At the r²SCAN level, MgLaAg$_2$ (P6$_3$/mmc) shows a cell length a of 4.857 angstrom and a unit-cell parameter c of 9.407 angstrom.
At the r²SCAN level, Nb$_{\mathrm{W}}$ (next to 10 Si) in TaW$_3$GeSi$_7$ (P4mm) (8.33% Nb-doped) shows a cell length a of 4.586 angstrom, a unit-cell parameter c of 7.957 angstrom, a mean dopant-site bond length (CN = 10) of 2.664 angstrom and a relative change in volume per atom of 0.558 %.
At the HSE06+D3 level, BiSb$_2$GaTe$_6$ (Cm) shows a cell length a of 21.21 angstrom, a b-axis lattice constant of 4.279 angstrom, a unit-cell parameter c of 7.228 angstrom, a ρ of 6.532 g/cc, a ⟨d$_{NN}$⟩ of 2.820 angstrom and a conventional unit-cell parameter β of 93.26 degrees.
At the r²SCAN level, N$_{\mathrm{C}}$ in RbAgC$_2$ (P4/mmm) (sublattice concentration 1/16) shows a cell length a of 4.480 angstrom, a unit-cell parameter c of 5.276 angstrom, an average nearest-neighbor distance at the doped site of 1.181 angstrom and a relative change in volume per atom of -1.088 %.
At the r²SCAN level, Cu3SbSe4 (P-43m) shows a cell length a of 5.659 angstrom.
At the rev-vdW-DF2 level, Sb$_{\mathrm{Te}}$ (site 1 of 2) in ordered WS$_{0.5}$Se$_{0.5}$Te (P3m1) (12.5% Sb-doped) shows a cell length a of 3.348 angstrom, a unit-cell parameter c of 13.57 angstrom, a mean dopant-site bond length (CN = 3) of 2.793 angstrom and a relative change in volume per atom of -0.782 %.
According to PBEsol, Au$_6$Zn$_8$Sn (R$\bar{3}$) has a cell length a of 7.562 angstrom and a unit-cell parameter c of 15.97 angstrom.
At the r²SCAN level, Hg$_{\mathrm{Al}}$ (site 2 of 6) in YInAl$_6$N$_8$ (Pm) (sublattice concentration 1/12) shows a cell length a of 5.596 angstrom, a b-axis lattice constant of 3.265 angstrom, a unit-cell parameter c of 10.70 angstrom, a mean dopant-site bond length (CN = 4) of 2.230 angstrom and a relative change in volume per atom of 2.963 %.